* CO* → C* + O* on C-precovered Ir(111) (3.9 C atoms/nm²), 1.03 nm² cell: RPBE//rev-vdW-DF2 (remark: not checked against measurements; the search may have missed a lower arrangement of the layer) ΔrE for separately adsorbed species 2.68 eV
* a rearranged form of amorphous HfO2 with F, after adsorbing 6.7 HF per nm², 1.20 nm² cell: r2SCAN+rVV10 (remark: a rebuilt layer, which a real surface needn't reach; one patch of a glass that a learned potential made) mean Bader charge before the modification, lifted surface O bonded to 2 H of the added atoms -1.34 e, final mean Bader charge on lifted surface O with 2 bonds to added H -1.25 e, average length on the unmodified surface of the back bonds to Hf that stay intact, for surface O later lifted and bonded to 2 added H 2.205 Å, O–Hf bond length following modification, averaged over the intact back bonds of raised surface O bonded to 2 added H 2.274 Å
* NaNbO3 in its perovskite form, stress-free, space group R3c, pseudocubic axes a ≤ b ≤ c: GGA-PBEsol (remark: functionals give different space groups) lattice constant a 3.909 Å, b lattice parameter 3.910 Å, c 3.910 Å, V_cell/Z 59.74 Å^3
* gaseous Re(OH)3, name: trihydroxorhenium: ωB97M-V//ωB97X-D3(BJ) (remark: a ground state's spin is unsure) cation energy change on optimisation from the neutral molecule's geometry -0.22 eV